## chalcopyrite CdGeAs2 in I-42d, Mg substituting for Ge, 25% Mg
r2SCAN results
unit-cell parameter a: 5.965 Å
unit cell dimension c: 11.59 Å
average bond length at the dopant site (4 nearest neighbors): 2.575 Å
per-atom volume change ΔV/V_0: 2.064 %

## NaGaTe2 in I-42d, Bi substituting for Te, 1 in 16
DD-RSH-CAM results
calculated E_LUMO − E_HOMO: 1.298 eV
total magnetic moment per cell: 1 Bohr magnetons
maximum spin magnetic moment on a single atom: 0.401 Bohr magnetons

## Nb3B4 in Immm, (100) surface, 7.8 Å film
WC results
remark: doubtful: it includes the strain energy of another functional's geometry
surface energy per unit area: 3.47 J/m^2

## ordered GeS0.375Se0.125Te0.5 in No. 1, neutral Te monovacancy (V_Te) (site 3 of 4), 32-atom cell
r2SCAN results
calculated E_LUMO − E_HOMO: 0.000 eV